[HSE06] interstitial H near the Ge(001)/GeO2 interface, depth 2.5 Å in Ge (interface 2), bonded to 1 O in charge state +1 and to 1 Ge in charge state -1 (remark: one site in one model; a metastable level; includes a wider rearrangement of the stack; not converged with the cell's size; its depth differs with its charge; this method missed its lab check): Et − Ev (+1/0), Ge = 0.52 eV, energy from the +1/0 defect level up to the conduction band minimum of germanium = 0.15 eV, (+1/0) charge transition level above the VBM of amorphous GeO2 = 3.69 eV, depth of the (+1/0) defect level below the conduction band edge of amorphous GeO2 = 1.49 eV